Simulation summary

Task: estimate the r²SCAN result for the Co vacancy on Si-terminated fluorite CoSi2(111) (bulk-terminated, minimum-surface-energy termination) (remark: not checked against measurements; this ideal face wouldn't be stable in equilibrium).
Answer: E_f^eff at 300 °C (relative to stoichiometric bulk) 0.10 eV

Task: estimate the HSE result for interstitial Sc in diamond cubic Si in Fd-3m (charge +1, spin 1, about C3v symmetry, nucleus: Si with 4 Si at 2.35 to 2.48 Å and 1 Sc at 2.77 Å, 2.77 Å from the atom with the most spin, mean of 3 alike) (remark: the ground state is unsure; the isotropic part lacks core polarization).
Answer: smallest-magnitude principal value of the ²⁹Si hyperfine tensor 0.71 MHz, ²⁹Si A-tensor principal component of second-largest magnitude 5.24 MHz and ²⁹Si HF tensor principal value A_ii (largest in magnitude) 6.21 MHz

Task: estimate the scalar-relativistic ωB97M-V result for an isolated pair of neutral Be and Ar atoms (lowest electronic state found, classical scattering by the repulsive part of the potential, by centre-of-mass energy) (remark: not checked against measurements).
Answer: diffusion cross-section Q⁽¹⁾ at E = 100 eV 1.97 Å², diffusion cross-section Q⁽¹⁾ at E = 300 eV 0.896 Å², diffusion cross-section Q⁽¹⁾ at E = 1000 eV 0.340 Å² and diffusion cross-section Q⁽¹⁾ at E = 3000 eV 0.117 Å²

Task: estimate the r²SCAN result for a Ga_{i} center in monoclinic gallia (lowest-energy structure taken separately for each charge) (remark: not checked against measurements).
Answer: P_min (q = +3, E_F at VBM), lowest principal value of the elastic dipole tensor P_ij (P > 0 for expansion) 11.7 eV, intermediate principal value of the elastic dipole tensor (positive = expansive) for charge state +3, Fermi level at the VBM 17.8 eV and maximum principal elastic dipole, charge +3, E_F − E_VBM = 0 (positive for expansion) 25.7 eV

Task: estimate the ωB97M-V//r²SCAN+rVV10 with a CCSD(T) cluster correction result for the etch step (*O)3Si(OH) + HF(g) → (*O)2SiF(OH) + *OH (HF breaking the Si-O back bond, with a neighbouring group of the surface as the proton's relay) on α-cristobalite SiO2(101) with 4.9 single Si-OH groups per nm² (1.63 nm² supercell) (remark: r2SCAN+rVV10 missed its lab check on barriers; a lower path may exist).
Answer: ΔE‡ relative to the adsorbed state 2.26 eV, TS energy relative to separated reactants 1.64 eV and activation energy of the reverse reaction 1.38 eV

Task: estimate the optB88-vdW//rev-vdW-DF2 result for Ni overlayer of adatoms on Si-terminated NiSi2(111) (supercell area of 1.15 nm²) (remark: not checked against measurements; the surface itself rearranges).
Answer: mean formation energy per adsorbate at 13.0 per nm², against Ni(s) -0.32 eV, mean formation energy per adsorbate at 15.6 per nm², against Ni(s) -0.32 eV, mean formation energy per adsorbate at 16.5 per nm², against Ni(s) -0.27 eV and mean formation energy per adsorbate at 18.2 per nm², against Ni(s) -0.18 eV

Q: What does HSE06 on r²SCAN+rVV10 geometries give for La-substituted polar orthorhombic HfO2 with La on 6.25% of cation sites and 1.56% of the O sites vacant to compensate it (no applied stress, one quasirandom Hf30La2O63 supercell, lowest-energy route found for polarity inversion of 32 f.u., path unconstrained) (remark: not checked against measurements)?
A: The ferroelectric switching barrier is 55.4 meV per formula unit.

Task: estimate the r²SCAN + Boltzmann transport with a constant relaxation time result for filled skutterudite Ru4SrSb12 (r2SCAN-relaxed structure) (remark: this method missed its lab check on Hall coefficients for a constant mean free path; may not be converged).
Answer: low-field Hall coefficient R_0 at T = 295 K 1.16 ×10⁻¹⁰ m³/C